HfO$_{2}$ in Pca2$_{1}$, W incorporated on the Hf sublattice, charge -2, spin 1, about C1 symmetry, nucleus: Hf with 7 O at 2.08 to 2.27 Å, 3.78 Å from the atom with the most spin
functional: DD-PBE0 on HSE06 geometries
remark: this charge is never the stable one; the electron may be partly the host's own
net spin on the atom (in its Voronoi cell): 0.006 electrons

monoclinic ZrO2 in P21/c, Ni on Zr's site, net spin 2 μB at charge -2 and 1 μB at charge -3
functional: HISS
remark: the host also self-traps holes; such values missed their lab check
vertical emission energy if radiative (hole capture at charge -3): 4.29 eV